Calculated properties

When triclinic C₁₇H₁₇ClO₄ [P1̄] is calculated with r2SCAN+rVV10 shifted to the HSE06 gap, the direct absorption edge (α = 1 μm⁻¹) is 3.29 eV, the theoretical excess of the optical onset over the energy gap is 0.00 eV, the direct absorption edge (α = 10 μm⁻¹) is 3.52 eV, the direct optical absorption coefficient α at λ = 589 nm is 0.00 per μm and the ideal solar cell efficiency η (thickness L = 0.5 μm, direct absorption) is 2.2 %.
When triclinic C₆H₁₅Cl₂N [P1̄] is calculated with r2SCAN+rVV10 shifted to the HSE06 gap, the direct absorption edge (α = 1 μm⁻¹) is 6.17 eV, the theoretical excess of the optical onset over the energy gap is 0.09 eV, the direct absorption edge (α = 10 μm⁻¹) is 7.61 eV, the direct optical absorption coefficient α at λ = 589 nm is 0.00 per μm and the ideal solar cell efficiency η (thickness L = 0.5 μm, direct absorption) is 0.0 %.
We ran r2SCAN+rVV10 shifted to the HSE06 gap on Na2LiLaBr6 [R3] and found that its direct absorption edge (α = 1 μm⁻¹) is 5.76 eV, its theoretical excess of the optical onset over the energy gap is 0.19 eV, its direct absorption edge (α = 10 μm⁻¹) is 5.86 eV, its direct optical absorption coefficient α at λ = 589 nm is 0.00 per μm and its ideal solar cell efficiency η (thickness L = 0.5 μm, direct absorption) is 0.0 %.
When Na3CeF7 [Cm] is calculated with r2SCAN shifted to the HSE06 gap, the direct absorption edge (α = 1 μm⁻¹) is 5.13 eV, the theoretical excess of the optical onset over the energy gap is 0.01 eV, the direct absorption edge (α = 10 μm⁻¹) is 5.30 eV, the direct optical absorption coefficient α at λ = 589 nm is 0.00 per μm and the ideal solar cell efficiency η (thickness L = 0.5 μm, direct absorption) is 0.0 %.